Computed values

crystal, system, method, shortest N-W distance [Å], Bader charge of the N solute [e], "expansion normal to the boundary, relative to the clean one [Å]"
N impurity at the bcc W Σ5 (310)[001] symmetric tilt GB, "interstitial, 1.26 solute atoms/nm²", r2SCAN meta-GGA, 2.00, -1.54, 0.08